Computed values

- a 5-layer stack of WSe2 in AbA BaB AcA CbC BcB stacking, sites lettered from the bottom, anions in capitals: optB86b-vdW (remark: not checked against measurements) spacing between the facing atomic planes of layers 1 and 2 (from the bottom) 3.188 Å, spacing between the facing atomic planes of layers 2 and 3 (from the bottom) 3.199 Å, spacing between the facing atomic planes of layers 3 and 4 (from the bottom) 3.198 Å, spacing between the facing atomic planes of layers 4 and 5 (from the bottom) 3.187 Å